Simulation summary

According to r2SCAN, Hf2Pt4Zn3 (C2/m) has a colour CIELAB (L*) of 78, a colour CIELAB (a*) of 3, a colour CIELAB (b*) of 6 and a colour CIELAB (C*) of 7.

At the r2SCAN level, NbWCrMn (F-43m, No. 216) shows a colour CIELAB (L*) of 83, a colour CIELAB (a*) of 1, a colour CIELAB (b*) of 2 and a colour CIELAB (C*) of 2.

At the r2SCAN level, LuTiGe (P4/nmm, No. 129) shows a colour CIELAB (L*) of 75, a colour CIELAB (a*) of 0.00, a colour CIELAB (b*) of -4 and a colour CIELAB (C*) of 4.

According to r2SCAN, Ba3Pt7In2 (R-3m, No. 166) has a colour CIELAB (L*) of 80, a colour CIELAB (a*) of -1, a colour CIELAB (b*) of 6 and a colour CIELAB (C*) of 6.

According to r2SCAN, Pt8Ge (I4/mmm, No. 139) has a colour CIELAB (L*) of 85, a colour CIELAB (a*) of 0.00, a colour CIELAB (b*) of 1 and a colour CIELAB (C*) of 1.

According to r2SCAN, Mg6GaSn (Amm2) has a colour CIELAB (L*) of 93, a colour CIELAB (a*) of 0.00, a colour CIELAB (b*) of 0.00 and a colour CIELAB (C*) of 0.00.

According to r2SCAN, La2Ni3PtSi4 (P-4m2, No. 115) has a colour CIELAB (L*) of 73, a colour CIELAB (a*) of -3, a colour CIELAB (b*) of 4 and a colour CIELAB (C*) of 4.

According to r2SCAN, La2ScPd4Sn3 (P-4m2, No. 115) has a colour CIELAB (L*) of 73, a colour CIELAB (a*) of 0.00, a colour CIELAB (b*) of 7 and a colour CIELAB (C*) of 7.

According to r2SCAN, Y2Ru2Sn (Immm, No. 71) has a colour CIELAB (L*) of 77, a colour CIELAB (a*) of 1, a colour CIELAB (b*) of 3 and a colour CIELAB (C*) of 3.

According to r2SCAN, Sc3IrGa5 (P-62m, No. 189) has a colour CIELAB (L*) of 78, a colour CIELAB (a*) of -4, a colour CIELAB (b*) of 3 and a colour CIELAB (C*) of 5.

At the r2SCAN level, Y4SiAsS2 (P2/m) shows a colour CIELAB (L*) of 63, a colour CIELAB (a*) of 1, a colour CIELAB (b*) of 2 and a colour CIELAB (C*) of 2.

At the r2SCAN level, U3Fe2C5 (I4/mmm, No. 139) shows a colour CIELAB (L*) of 75, a colour CIELAB (a*) of 1, a colour CIELAB (b*) of 4 and a colour CIELAB (C*) of 4.